First-principles data

L11 NiCu by PBEsol -> avg. Fermi velocity vF 3.627 10⁵ m/s
PtTe (space group P63/mmc, no. 194) by PBEsol (remark: doubtful) -> avg. Fermi velocity vF 6.508 10⁵ m/s